At the DD-PBE0 on HSE06 geometries level, a substitutional P impurity at the N site adjacent to a substitutional P impurity at the N site in hexagonal GaN (charge +1, spin 1/2, about Cs symmetry, nucleus: Ga with 3 N at 1.92 Å and 1 P at 2.29 Å, 2.29 Å from the atom with the most spin, mean of 2 alike) (remark: this charge is never the stable one; the isotropic part lacks core polarization) shows a ⁶⁹Ga isotropic hyperfine coupling of 44.3 MHz and an axial hyperfine coupling constant b of ⁶⁹Ga (with A∥ = a + 2b) of 23.1 MHz.